Computed values

Task: estimate the RPBE result for a single Cu adatom on Co(0001) with 0.25 ML Mo substituted into the top layer (remark: the added element's arrangement is assumed).
Answer: distance to the nearest Co atom (at its lowest site) 2.43 Å, height above the clean surface's outermost atom (at its lowest site) 1.87 Å, Bader charge (at its lowest site) 0.02 e and magnitude of its Hirshfeld spin moment (at its lowest site) 0.07 μB